1. the reaction cod* → cyclo[CH2CH2CHCHCH2CHCHCH]* + H* on Al/Cu-terminated θ-CuAl2(101), cod: 1,5-cyclooctadiene: rev-vdW-DF2 (remark: not checked against measurements) energy of reaction with all species adsorbed separately 0.02 eV
2. α-quartz silicon dioxide [P3221, #154], hafnium at the silicon position neighboring nitrogen at the oxygen position, charge +2, spin 1/2, about C1 symmetry, nucleus: Hf with 5 O at 1.87 to 2.47 Å and 1 N at 2.15 Å, part of the defect, 2.15 Å from the atom with the most spin: PBEsol on HSE06 geometries integrated spin magnetization in the atom's Voronoi volume 0.010 electrons
3. isolated Sb adatom at a close-packed step edge of Cu(100): r2SCAN+rVV10 (remark: this method missed its lab check on barriers) terrace hopping barrier, upper terrace 0.690 eV, ledge diffusion barrier, hopping at the foot of the step 0.305 eV, energy barrier for an adatom at the upper step edge to hop down to the lower terrace 1.207 eV, additional step-edge barrier for hopping down, taken as descent saddle energy minus terrace saddle energy 0.474 eV, step-descent barrier by exchange, from the upper step edge 0.602 eV, additional step-edge barrier for exchange descent, taken as descent saddle energy minus terrace saddle energy -0.130 eV
4. amorphous GaZnO_x (Ga/Zn = 5/1), Ga atom (neighbours O at 1.88, 1.92, 1.93, 1.94 and 1.97 Å; nearest metal Ga at 2.79 Å; 2.29 Å from the defect) at interstitial H (charge +1; as a hydroxyl; nearest metals Ga at 2.3 Å, Ga at 2.3 Å, Ga at 2.5 Å, Ga at 3.3 Å and Ga at 3.3 Å): DFT (r2SCAN) (remark: not checked against measurements; a learned potential made the glass; without the cell's charged background, about 0.2 eV higher per unit of positive charge; with the core hole its sign may differ) initial-state Ga 1s binding energy relative to the average for gallium in the defect-free film 0.27 eV, initial-state chemical shift of the Ga 1s XPS binding energy from the same atom's defect-free value 0.40 eV
5. m-Hf0.5Zr0.5O2 (-111) slab in vacuum (P21/c, 6 cation layers), Hf and Zr in alternate planes, bare, doped with 1 La for Hf and 1 F for O per 44 Å² cell, dopants in the outermost cation layer: r2SCAN+rVV10 (remark: not checked against measurements) mean doping-induced bond-vector change in cation layer 1 from the dopant-side face 0.29 Å, mean doping-induced bond-vector change in cation layer 2 from the dopant-side face 0.07 Å, mean doping-induced bond-vector change in cation layer 3 from the dopant-side face 0.02 Å, mean doping-induced bond-vector change in cation layer 4 from the dopant-side face 0.01 Å, mean doping-induced bond-vector change in cation layer 5 from the dopant-side face 0.00 Å, mean doping-induced bond-vector change in cation layer 6 from the dopant-side face 0.00 Å
6. periclase (magnesia), tin at the magnesium position, overall spin moment 0 μB when the defect charge is +2, 1 μB when it is +1: HISS (remark: one charge is never the lowest (negative U)) mass-weighted displacement ΔQ between charge states +2 and +1 1.38 amu^½ Å, largest shift in atomic position between the relaxed +2 and +1 charge states 0.13 Å
7. bare Ru(0001), band of the antisymmetric W-F stretch of F bonded to W (one mode per cell) at the reacting site before the step WF4* → WF3* + F* (earlier: WF6 dissociates at its bond to F, then the fragment gives F to the face), 1.0 nm² cell: rev-vdW-DF2 (remark: such values missed their lab check in r2SCAN+rVV10) harmonic vibrational frequency 648 cm⁻¹
8. protonolysis reaction Ta(CH3)(OH)2Cl2(g) + H2O(g) → Ta(OH)3Cl2(g) + CH4(g): PBE0-D3(BJ)//ωB97X-D3(BJ) (remark: the same calculation in ωB97M-V missed its lab check on transition metals' reaction enthalpies) molar reaction enthalpy Δ_rH at T = 298 K -135.2 kJ mol⁻¹
9. Sc(Me-amd)3 adsorbed on Al/Sc-terminated Al3Sc(111) precovered with 2.5 CH3CH(CH2)CH3 per nm², 2.03 nm² cell, Me-amd: N,N'-dimethylacetamidinate: rev-vdW-DF2 net Bader charge of the adsorbate -0.50 e, ΔWF on adsorption -0.92 eV, maximum harmonic vibrational wavenumber of the adsorbate 3080 cm⁻¹
10. reaction Ni(dmap)2* → Ni(dmap)* + dmap* on Ni/Si-terminated NiSi(111) precovered with 3.9 I per nm², 1.54 nm² cell, dmap: 1-dimethylamino-2-propoxide: harmonic transition-state theory on RPBE//rev-vdW-DF2 (remark: may be too fast, as any rise to the separated fragments isn't counted) 200 °C forward rate constant, log10(k/s⁻¹) 10.0, 300 °C forward rate constant, log10(k/s⁻¹) 10.5, 400 °C forward rate constant, log10(k/s⁻¹) 10.9
11. pristine Mo(110), band of the bend of CH bonded to two C and Co (the 5th highest in wavenumber of 6 such; 2 modes per cell) at the reacting site after the step CoCp(CO)2 → Co(C5H5)(CO)* + CO*, simulation cell of 1.1 nm²: r2SCAN+rVV10 (remark: not checked against measurements; the product may have lower forms) per-cell infrared absorption intensity for light polarized normal to the surface 1.2 km/mol
12. the reaction Ir(C2H4)2(Cp)* → Ir(C2H4)2* + (Cp)* on Ir(211) precovered with 7.7 NH per nm², 1.82 nm² cell: harmonic transition-state theory on rev-vdW-DF2 (remark: this method missed its lab check on clean surfaces' barriers; may be too fast, as any rise to the separated fragments isn't counted) log10 γ (reaction probability per gas-phase collision with the surface, no blocking by the layer, 300 °C) -0.2
13. pristine RuAl (110) facet, surface Al atom (bonded to 6 Ru and 3 Al, and to C of the adsorbate; 0.1 Å below the adsorbate-free surface's top heavy atom) beside intact adsorbed phenol, θ = 1.00 nm⁻²: r2SCAN ΔSCF on r2SCAN+rVV10 geometries (remark: its lab check passed, but had no case like this) Al 2p3/2 relative binding energy (substrate line set to zero) 0.48 eV, Al 2p3/2 BE shift from the substrate line (initial-state part only) 0.64 eV, final-state term of ΔE_B(Al 2p3/2) relative to the substrate peak -0.16 eV
14. Ge(111) surface with each topmost Ge atom bonded to one H atom, etch step (*Ge)GeF3 + H2O(g) → *GeH + GeF3(OH)(g) (H2O breaking the last Ge-Ge back bond; once the site has reacted with 2 HF), in-plane cell area of 1.25 nm²: r2SCAN+rVV10 (remark: this method missed its lab check on barriers) activation energy from the adsorbed state 2.00 eV, transition-state energy minus the sum of the isolated reactant energies 1.67 eV
15. wurtzite aluminum nitride, germanium at the aluminum position neighboring magnesium at the aluminum position, charge +1, spin 1/2, about Cs symmetry, nucleus: Ge with 4 N at 1.85 to 1.88 Å, part of the defect, 4.95 Å from the atom with the most spin: PBEsol on HSE06 geometries (remark: the isotropic part lacks core polarization) isotropic ⁷³Ge hyperfine constant 0.43 MHz, ⁷³Ge axial hyperfine parameter b (defined by A∥ = a + 2b) -0.11 MHz
16. substitutional Nb on the W site in amorphous W39Si23N38, avg. over sites: RPBE on r2SCAN geometries (remark: not checked against measurements; a learned potential made the glass; sites were chosen for an easy hop of the host's atom) binding energy to a neighboring W vacancy (positive = attractive) -0.13 eV, migration barrier into a neighboring W vacancy 1.18 eV, ΔQ relative to W self-diffusion (ΔE_m − E_b, vacancy mechanism, E_b > 0 for attraction) 0.00 eV
17. CoSi2 (cobalt disilicide) [Fm-3m, #225], (210) cleavage, fluorite structure: DFT (r2SCAN) (remark: this method missed its lab check; r2SCAN probably overstates the clean faces' magnetism; leaves out plastic flow and lattice trapping) minimum Griffith mode-I fracture toughness over crack-front directions 0.97 MPa m^0.5, ideally brittle (Griffith) mode I toughness, maximised over crack front orientation 1.01 MPa m^0.5
18. amorphous HfO2 surface with 6.7 nm⁻² OH, modified by OH→Cl replacement at 3.3 nm⁻², recoil ejection of HfCl from the surface, HfCl with its bridging ligands kicked collectively along the outward normal, 5 Hf–O + 1 Hf–Cl + 1 Cl–Hf bonds to the surface, Hf depth 3.39 Å below the top atom, cell area 1.19 nm², 0 K: r2SCAN molecular dynamics (remark: not checked against measurements; a learned potential made the glass) kinetic energy left in the outward centre-of-mass motion of HfCl2(OH)2 once free of the surface, estimated for a recoil of 14.97 eV 0.89 eV, kinetic energy left in the outward centre-of-mass motion of HfCl2(OH)2 once free of the surface, estimated for a recoil of 15.79 eV 1.09 eV, kinetic energy left in the outward centre-of-mass motion of HfCl2(OH)2 once free of the surface, estimated for a recoil of 21.43 eV 4.91 eV, kinetic energy left in the outward centre-of-mass motion of HfCl2(OH)2 once free of the surface, estimated for a recoil of 29.68 eV 9.19 eV
19. 4H-silicon carbide, iridium at the silicon position, 4H polytype, charge 0, spin 1/2, on the hexagonal site of Si, about Cs symmetry, nucleus: C with 3 Si at 1.84 to 1.86 Å and 1 Ir at 2.05 Å, 2.05 Å from the atom with the most spin: PBEsol on HSE06 geometries A_iso(¹³C) 18.5 MHz, ¹³C anisotropic hyperfine parameter b (A∥ = a + 2b) 10.5 MHz, integrated spin magnetization in the atom's Voronoi volume 0.121 electrons
20. amorphous InGaZnO_x (In/Ga/Zn molar ratio 10/1/1), In atom (with a share of the trapped electrons; neighbours O at 2.16, 2.17, 2.25, 2.30 and 2.39 Å; nearest metal In at 2.89 Å; 4.62 Å from the defect) at interstitial H (charge -1; as a hydroxyl; nearest metals Ga at 2.5 Å, In at 2.7 Å, In at 2.9 Å, In at 2.9 Å and In at 2.9 Å): r2SCAN ΔSCF (remark: not checked against measurements; a learned potential made the glass; metals trap two of the electrons, and in HSE06 such forms are almost never as stable as charge +1; without the cell's charged background, about 0.2 eV higher per unit of positive charge) ΔBE(In 3d) relative to the In mean in the defect-free film -0.13 eV
21. Al7BN8 [Cm], Ce on Al's site, an ordered alloy, on the 4b site with 4 N neighbours at a mean 1.90 Å: G0W0 from r2SCAN + r2SCAN relaxation energies (remark: less sure for a partly filled d or f shell; the host's gap may be too narrow; not converged with the cell's size; not checked against measurements) ε(+2/+1) − E_v 0.67 eV
22. amorphous HfO2 on amorphous InGaZnO4, O atom (bonded to 2 Zn at 1.87 to 1.92 Å and 1 In at 2.03 Å; 2.5 Å from the defect's centre; 0.4 Å into the amorphous InGaZnO4 from the interface) at an O vacancy (charge +2; 2.4 Å into the amorphous InGaZnO4 from the interface) in a stack: r2SCAN ΔSCF on HSE06 geometries (remark: atoms' shifts narrowly missed their lab check; one small model of the interface; includes a wider rearrangement of the stack; atoms move off their sites) O 1s core-electron binding energy shift (ΔCEBE), zeroed at the interior average of the amorphous InGaZnO4 film without the defect -0.13 eV
23. N dangling bond backed by two Si and one Ga, with the N replaced by Se, near the Si3N4/polar Al0.25Ga0.75N interfaces, 1.4 Å deep in a-Si3N4 beyond interface no. 1 (metal-polar Al0.25Ga0.75N(0001)): HISS (remark: one site in one model; a metastable level in HSE06; the carrier is trapped on other atoms nearby; the same calculation in HSE06 missed its lab check) thermodynamic charge transition level ε(+1/0) referenced to the Al0.25Ga0.75N valence band maximum 1.01 eV
24. decomposition of SiH2Cl2* to SiHCl2* + H* on Co/Si-terminated CoSi(100) preloaded with 1.9 (EtCp)/nm², A = 1.56 nm²: RPBE//rev-vdW-DF2 (remark: it may split as it lands) intrinsic activation energy of the surface step, from the adsorbed reactant 0.25 eV